Calculated properties

crystal & symmetry & system & method & remark & result \\
\hline
K2MgH4 & I4/mmm & Mg on K's site & r²SCAN with HSE06 band edges & - & number of unpaired electrons in the +1 charge state 0.00; number of unpaired electrons in the 0 charge state 1; number of unpaired electrons in the -1 charge state 0.00 \\
chalcopyrite silver indium ditelluride (001) surface & - & terminated by half a plane of Te, with AgIn beneath, from the bulk band edges & HSE06 & - & ionization potential 4.8 eV \\
triclinic Sn₅O₂(PO₄)₂ & P1̄ & - & r²SCAN & - & hull distance 0.0 meV per atom; cohesive energy 4.88 eV per atom; ρ 4.55 g cm⁻³; formation energy per atom including spin-orbit coupling -1.847 eV per atom \\
breyite (monocalcium silicate) & - & V_Si defect, site 2i at 0.27 0.77 0.98 & r²SCAN with HSE06 band edges & further charges may be stable & number of unpaired electrons in the +2 charge state 2; number of unpaired electrons in the +1 charge state 3; number of unpaired electrons in the 0 charge state 2; number of unpaired electrons in the -1 charge state 1; number of unpaired electrons in the -2 charge state 0.00; number of unpaired electrons in the -3 charge state 1 \\
hexagonal GeNb₃O₆ (0001) surface & P6₃/mcm & terminated by half a plane of Ge, with 3 O beneath & r²SCAN & - & work function φ 4.8 eV \\
hexagonal BaPdAs (101̄0) surface & P6̄m2 & Ba-terminated, with As beneath & r²SCAN+rVV10 & - & work function φ 2.0 eV \\
monoclinic Ge(TeO₃)₂ & P2₁/c & Oᵢ defect & HSE06 & further charges may be stable & (1+/0) donor level above the valence band 1.20 eV; (1+/0) donor level below the conduction band 4.18 eV; (0/2−) transition level above the valence band 3.28 eV; (0/2−) transition level below the conduction band 2.10 eV \\
monoclinic SrHg₂O₂Cl₂ & P2₁/c & Li_Sr defect & r²SCAN with HSE06 band edges & further charges may be stable & (0/1−) acceptor level above the valence band 1.02 eV; (0/1−) acceptor level below the conduction band 2.06 eV \\